Calculated properties

We ran rev-vdW-DF2 on POF₃ on Rh(100) and found that its ΔZPE of adsorption is -0.03 eV, its net Bader charge of the adsorbate is -0.74 e, its ΔWF on adsorption, 1.16 nm² per adsorbate is 0.65 eV and its upper end of the adsorbate's harmonic vibrational spectrum is 776 cm^-1. We ran rev-vdW-DF2 on CH₃NH₂ on η2-CuAl(001), Al/Cu termination, axes chosen so that b < c < a and found that its ΔZPE of adsorption is 0.08 eV, its net Bader charge of the adsorbate is -0.09 e, its ΔWF on adsorption, 1.23 nm² per adsorbate is -0.70 eV and its upper end of the adsorbate's harmonic vibrational spectrum is 3358 cm^-1. We ran rev-vdW-DF2 on CH₂CCHCCH on Ir(100) and found that its ΔZPE of adsorption is 0.08 eV, its net Bader charge of the adsorbate is -0.55 e, its ΔWF on adsorption, 1.19 nm² per adsorbate is -0.72 eV and its upper end of the adsorbate's harmonic vibrational spectrum is 3077 cm^-1. When adsorbed C₂H₂ on θ-CuAl₂(101) with mixed Al/Cu termination is calculated with rev-vdW-DF2, the ΔZPE of adsorption is 0.09 eV, the net Bader charge of the adsorbate is -1.45 e, the ΔWF on adsorption, 1.41 nm² per adsorbate is -0.10 eV and the upper end of the adsorbate's harmonic vibrational spectrum is 2972 cm^-1. When BF₃ on Pt(111) is calculated with rev-vdW-DF2, the ΔZPE of adsorption is 0.01 eV, the net Bader charge of the adsorbate is -0.04 e, the ΔWF on adsorption, 1.29 nm² per adsorbate is -0.04 eV and the upper end of the adsorbate's harmonic vibrational spectrum is 1390 cm^-1. We ran rev-vdW-DF2 on CH3CH(CH3)OH adsorbed on Si/Ti-terminated Ti5Si3(0001) (remark: the program warned about an electronic state) and found that its ΔZPE of adsorption is 0.03 eV, its net Bader charge of the adsorbate is -0.01 e, its ΔWF on adsorption, 1.44 nm² per adsorbate is -0.77 eV and its upper end of the adsorbate's harmonic vibrational spectrum is 3608 cm^-1. We ran rev-vdW-DF2 on adsorbed Al(CH₃CH(CH₂)CH₃)Cl₂ on the Al-terminated (101̄1) facet of Ni₂Al₃ and found that its ΔZPE of adsorption is 0 eV, its net Bader charge of the adsorbate is -1.28 e, its ΔWF on adsorption, 1.21 nm² per adsorbate is 0.16 eV and its upper end of the adsorbate's harmonic vibrational spectrum is 3000 cm^-1. When Al(CH3CH(CH2)CH3)2(Me-amd) adsorbed on Al-terminated NiAl(100) (Me-amd: N,N'-dimethylacetamidinate) is calculated with rev-vdW-DF2 (remark: some starts fell apart, so it may be short-lived), the ΔZPE of adsorption is 0.01 eV, the net Bader charge of the adsorbate is -2.02 e, the ΔWF on adsorption, 1.49 nm² per adsorbate is -0.48 eV and the upper end of the adsorbate's harmonic vibrational spectrum is 3063 cm^-1. We ran rev-vdW-DF2 on Al(CH₃)ClI adsorbed on Al-terminated D023-ZrAl₃(110) (remark: some starts fell apart, so it may be short-lived) and found that its ΔZPE of adsorption is 0 eV, its net Bader charge of the adsorbate is -1.04 e, its ΔWF on adsorption, 1.47 nm² per adsorbate is 0.32 eV and its upper end of the adsorbate's harmonic vibrational spectrum is 3008 cm^-1. We ran rev-vdW-DF2 on atomic chlorine adsorbed on RuAl(110) exposing both Al and Ru atoms and found that its ΔZPE of adsorption is 0.03 eV, its net Bader charge of the adsorbate is -0.62 e, its ΔWF on adsorption, 1.01 nm² per adsorbate is 0.07 eV and its upper end of the adsorbate's harmonic vibrational spectrum is 218 cm^-1. When CH₃C(CH₃)NH on Hf/N-terminated HfN(100) is calculated with rev-vdW-DF2, the ΔZPE of adsorption is -0.04 eV, the net Bader charge of the adsorbate is -1.15 e, the ΔWF on adsorption, 1.03 nm² per adsorbate is 0.30 eV and the upper end of the adsorbate's harmonic vibrational spectrum is 3292 cm^-1.